Task: estimate the r2SCAN with half a core hole result for an O atom (neighbours Ga at 1.92 Å (which has 5 O), Zn at 1.97 Å (3 O), In at 2.30 Å (5 O), In at 2.37 Å (6 O); 3.67 Å from the defect) at an O vacancy (charge +2; the missing O was bonded to 1 In, 1 Ga and 1 Zn; nearest metals Zn at 2.3 Å, Zn at 2.8 Å, Ga at 3.0 Å, Ga at 3.0 Å and In at 3.2 Å) in amorphous InGaZnO4 (cooled at 3 K/ps) (1 eV broadening, energy scale calibrated to ZnO's measured peak) (remark: not checked against measurements; a learned potential made the glass).
Answer: O K-edge absorption intensity at the top of peak 1 of 3 (as a cross section) 1.61 Mb, σ_abs at O K-edge peak 2 of 3 0.97 Mb and photoabsorption cross-section σ at the 3rd of 3 O K-edge peaks 0.45 Mb

Task: estimate the r2SCAN on HSE06 geometries result for In on Hf's site in HfO2 (Pca21) (charge +1, spin 1, about C1 symmetry, nucleus: In with 7 O at 2.06 to 2.44 Å, part of the defect, 2.33 Å from the atom with the most spin) (remark: a lower, rearranged state exists; the electron may be partly the host's own).
Answer: indium-115 quadrupole coupling constant eQV_zz/h -168 MHz and Voronoi spin population of the atom -0.002 electrons

Q: What does HSE06 on r2SCAN geometries give for an O atom (bonded to 3 In and 1 Zn; to 2 In and 1 Zn without the defect; 3.06 Å from the defect) at an O vacancy with one H 4.0 Å away (charge -1; as H on metal; the missing O was bonded to 4 In; the metals nearest to the vacant site are In at 1.7 Å, In at 1.9 Å, In at 2.0 Å, Zn at 3.7 Å and Ga at 3.8 Å) in amorphous In-Ga-Zn-O (In:Ga:Zn = 4:1:1) (remark: such values missed their lab check; a learned potential made the glass; metals trap two of the electrons, and in HSE06 such forms are almost never as stable as charge +1)?
A: The ¹⁷O C_Q is 3.47 MHz.

Q: What does r2SCAN give for the (100) surface of SiC (F-43m) (19.6 Å slab, cut between atomic planes 1.09 Å apart, with Si outermost on one side and C on the other, reconstructed in a cell of 4.35 × 4.35 Å, on the side cut with C outermost, for the C atom 2.37 Å below the outermost atom) (remark: may depend on the slab's thickness)?
A: The Bader charge is -2.70 e and the nearest C–Si separation is 1.889 Å.

Task: estimate the PBEsol on HSE06 geometries result for Cd on Ga's site next to interstitial Li in wurtzite GaN (P63mc) (charge +1, spin 1/2, about Cs symmetry, nucleus: Li with 3 N at 1.97 Å, 5 Ga at 2.34 to 2.41 Å and 1 Cd at 2.40 Å, part of the defect, 3.95 Å from the atom with the most spin).
Answer: ⁷Li Fermi contact coupling A_iso -0.23 MHz, axial component b of the ⁷Li hyperfine tensor (A∥ = A_iso + 2b) 0.10 MHz, quadrupole coupling constant χ(⁷Li) -0.20 MHz and Voronoi spin population of the atom 0.000 electrons

Task: estimate the LAK on r2SCAN geometries result for an In atom (bonded to 6 O; 3.83 Å from the defect) at an O vacancy (charge +2; the missing O was bonded to 4 In; nearest metals In at 2.1 Å, In at 2.2 Å, In at 2.4 Å, In at 2.6 Å and In at 3.5 Å) in amorphous In-Ga oxide (In:Ga = 3:1) (remark: such values missed their lab check, which had only other elements; a learned potential made the glass; the structure isn't a minimum in HSE06).
Answer: C_Q (e²qQ/h) of ¹¹⁵In 298 MHz

Q: What does RPBE//rev-vdW-DF2 give for AlI₃* → AlI₂* + I* on Cl-precovered Al/Sc-terminated Al₃Sc(111) (8.6 Cl/nm²) (surface cell area 1.16 nm²) (remark: the saddle has no imaginary mode on a rigid slab; it binds differently on the clean surface)?
A: The change in apparent activation energy relative to the clean surface, both measured from the gas phase is 3.23 eV.

Q: What does r2SCAN give for an In atom (bonded to 5 O; to 6 O without the defect; 2.49 Å from the defect) at interstitial H (charge -1; as a hydroxyl; nearest metals Zn at 2.2 Å, In at 2.4 Å, In at 2.5 Å, In at 2.7 Å and In at 3.1 Å) in a-InZnO (In:Zn = 5:1) (remark: such values missed their lab check, which had only other elements; a learned potential made the glass; the structure isn't a minimum in HSE06; it may ionize in a larger cell; metals trap two of the electrons, and in HSE06 such forms are almost never as stable as charge +1; includes a lasting rearrangement of the glass)?
A: The C_Q (e²qQ/h) of ¹¹⁵In is 141 MHz and the η (EFG) is 0.87.

Task: estimate the HSE06 result for a Pdᵢ center in orthorhombic Sb₂Se₃ (remark: a lower state may be missing; a further charge may be stable; this method missed its lab check).
Answer: lowest stable charge state -2 e

Q: What does ωB97M-V/SMD//B3LYP-D4 give for the 2nd TS for Si-Ge cleavage with OH⁻(aq) as the etching species and the SiH₂(GeH₃)-GeH₃ cluster standing in for SiGe (2 further explicit waters, etchant at 1 mol/L, associative path; at this point: Si-Ge breaks)?
A: The WBI of the Si–Ge bond to the leaving group is 0.43, the IAO partial charge of the central Si is 0.74 e and the IAO atomic charge on the departing Ge atom is -0.18 e.

Task: estimate the LAK on r2SCAN geometries result for an In atom (bonded to 5 O; to 6 O without the defect; 2.57 Å from the defect) at an O vacancy (charge +2; the missing O was bonded to 3 In and 1 Ga; nearest metals In at 2.4 Å, Ga at 2.5 Å, In at 2.5 Å, In at 2.6 Å and Ga at 3.3 Å) in amorphous In-Ga oxide (In:Ga = 2:1) (remark: such values missed their lab check, which had only other elements; a learned potential made the glass; includes a lasting rearrangement of the glass; the sign means little, as η is near 1).
Answer: C_Q (e²qQ/h) of ¹¹⁵In 171 MHz

Q: What does RPBE give for a single Ge adatom on the Pd(111) surface (remark: the same calculation in r2SCAN+rVV10 missed its lab check on barriers; the slab's magnetism may be an artefact)?
A: The Ed (hopping, easiest direction) is 0.198 eV.

Q: What does PBEsol at r2SCAN's lattice give for the B_In–Hᵢ center in zinc blende InP (charge -1, C3v symmetry, local vibrational mode: the highest of 7 found about its light atoms, mainly a stretch of B-H) (remark: the defect has a further local mode, which wasn't calculated)?
A: The harmonic mode frequency ω (64-site supercell, Brillouin zone sampled at one point) is 2296 cm-1.

Q: What does HSE06 on r2SCAN geometries give for an In atom (bonded to 6 O at 2.11 to 2.34 Å) in amorphous In-Ga-Zn-O (In:Ga:Zn = 5:1:6) (non-defective cell, melt-quench realization 6) (remark: such values missed their lab check, which had only other elements; a learned potential made the glass)?
A: The C_Q (e²qQ/h) of ¹¹⁵In is -125 MHz.

Q: What does G0W0@ωB97X-D3(BJ)//ωB97X-D3(BJ) give for gaseous SiF3(OAc) (name: (acetato)trifluorosilane)?
A: The negative of the energy of occupied level 1 relative to vacuum, counted from the highest, degenerate levels grouped is 11.7 eV, the negative of the energy of occupied level 2 relative to vacuum, counted from the highest, degenerate levels grouped is 13.0 eV, the negative of the energy of occupied level 3 relative to vacuum, counted from the highest, degenerate levels grouped is 14.2 eV, the negative of the energy of occupied level 4 relative to vacuum, counted from the highest, degenerate levels grouped is 14.8 eV, the negative of the energy of occupied level 5 relative to vacuum, counted from the highest, degenerate levels grouped is 15.4 eV and the negative of the energy of occupied level 6 relative to vacuum, counted from the highest, degenerate levels grouped is 16.0 eV.

Task: estimate the rev-vdW-DF2 result for an ordered monolayer of the alcohol C4H10O (R-OH → RO* + ½ H2, R = butyl) on (111) face of bare nickel (packing density 4.81 molecules/nm², 1 per supercell) (remark: this kind of calculation missed its lab check; such tilts were far too large).
Answer: chain tilt with respect to the substrate normal 42 °